crystal  symmetry  functional  formation enthalpy [eV atom⁻¹]
Hf<sub>2</sub>MgO<sub>5</sub>  Cmcm, orthorhombic  DFT (PBE)  -3.3
F<sub>11</sub>NaPb<sub>2</sub>Pd  C2/m, monoclinic  DFT (r2SCAN)  -2.1
CaLu<sub>2</sub>O<sub>5</sub>Sr  Cmcm, orthorhombic  DFT (PBE)  -3.2
B<sub>6</sub>Gd  Pm-3m, cubic  DFT (r2SCAN)  -0.5
marcasite LiO2  Pnnm  r2SCAN+rVV10  -1.0
Cl<sub>5</sub>N  R3m, rhombohedral  rev-vdW-DF2  0.1
LiLuTi2O6  R3  DFT (r2SCAN)  -3.3
BrI<sub>3</sub>Zn  Fddd, orthorhombic  DFT (PBE)  -0.5